Computed values

According to r2SCAN, Mn2PdGa8 (100) (P4/mmm) has a vacuum work function of 3.78 eV.
At the r²SCAN+rVV10 level, IrSF (R-3) shows a calculated Eg (direct) of 1.66 eV.
At the r²SCAN+rVV10 level, Rb5Li5CdMn4Se10 (Cm) shows a net magnetic moment μ of 0.00 μB/atom.
According to r2SCAN, Li2NbF6 (P-31m) has a G-modulus of 32 GPa and a modulus of elasticity of 82 GPa.
According to r2SCAN, SrCuO (P4/nmm) has an E_f of -1.66 eV atom⁻¹.
According to r2SCAN, Cu5AlO4 (P-1) has a maximum on-site magnetic moment of 0.60 μ_B, a volume magnetization μ0M of 0.00 T, a magnitude of the spin polarisation of the Fermi-level density of states of 4 % and an energy advantage of parallel spin alignment over the best alternative arrangement of -37 meV per magnetic atom.
According to r²SCAN+rVV10, LaGaTe3 (P4/mmm) has a density of 6.59 g/cc, an energy above the convex hull of competing phases of 198 meV per atom, a cohesive energy of the solid of 3.91 eV atom⁻¹ and a density of states at the Fermi energy of 0.38 per eV per atom. Measurements on LaGaTe3 (hexagonal) find a density of 6.41 g/cm³ (X-ray density).
At the r2SCAN level, SrAgAuGe (Cmcm) shows an E_f of -0.50 eV atom⁻¹.